Computed values

dried amorphous SiO$_{2}$ with strained, exposed Si sites, 1.4 free OH/nm² and adsorbed AsH$_{3}$, adsorbed without dissociation, 0.69/nm² / rev-vdW-DF2//r2SCAN+rVV10 (remark: the same calculation in r2SCAN+rVV10 missed its lab check; one small patch, and a learned potential made the glass; the surface is metastable, as it has a lower form) / E$_{slab}$+ads − E$_{slab}$ − E$_{ads}$,free: -0.34 eV